DFT results

According to AM05, the (100) surface of Cs2SnBrI3 (Immm) (14.4 Å film) has a CBM depth below vacuum of 3.0 eV. According to HSEsol, a (010)-oriented film of Ag2PdF4 (about 9 Å thick (on the ordered crystal's own axes), with H for the outermost F) has a CBM depth below vacuum of 4.4 eV. At the LDA level, a 2D slab of monoclinic Ga4TeSeS2 (Pm, monoclinic) (1 layer) (remark: doubtful) shows a CBM depth below vacuum of 4.1 eV. At the BLYP+D3(BJ) level, the triclinic CsLiCdO2 (010) surface (P-1, triclinic) (5.6 Å film) shows a CBM depth below vacuum of 1.6 eV. At the HISS level, the (001) surface of HfSeTe (F-43m) (10.9 Å film) shows a CBM depth below vacuum of 5.0 eV. According to r²SCAN+D3(BJ), the (11-20) surface of In2Ga3AsSb4 (R3m) (8.8 Å film) has a CBM depth below vacuum of 3.9 eV. According to HSE, the trigonal Ba2NiF6 (0001) surface (P-3m1, trigonal) (9.0 Å film) has a CBM depth below vacuum of 0.5 eV. At the TASK level, the (110) surface of Fr2Se3 (Cmc21) (13.0 Å film) shows a CBM depth below vacuum of 1.7 eV. At the r²SCAN level, a 2D slab of monoclinic HfTiS2Se2 (C2/m, monoclinic) (1 layer) shows a CBM depth below vacuum of 5.5 eV. At the HISS+SOC level, the tetragonal Ag2HgGeSe4 (100) surface (I-42m, tetragonal) (8.8 Å film) shows a CBM depth below vacuum of 5.2 eV. At the r²SCAN+D3(BJ) level, a sheet of TeAsI (P21/m) (2 layers) shows a CBM depth below vacuum of 4.4 eV. At the r²SCAN level, the (0001) surface of CaHfO3 (R-3) (10.1 Å film) shows a CBM depth below vacuum of 0.4 eV. At the GGA-PBEsol level, the (11-20) surface of Sc2Te3 (R-3) (14.1 Å film) shows a CBM depth below vacuum of 5.0 eV. At the r²SCAN level, the (001) surface of Ge2Si (C2) (12.1 Å film, hydrogen-capped) shows a CBM depth below vacuum of 3.6 eV. According to r²SCAN, the monoclinic CsHgBrI2 (001) surface (P2_1/m, monoclinic) (8.2 Å film) has a CBM depth below vacuum of 3.3 eV. According to r²SCAN, the tetragonal Rb2AsOF5 (100) surface (I4mm, tetragonal) (5.9 Å film) has a CBM depth below vacuum of 2.0 eV.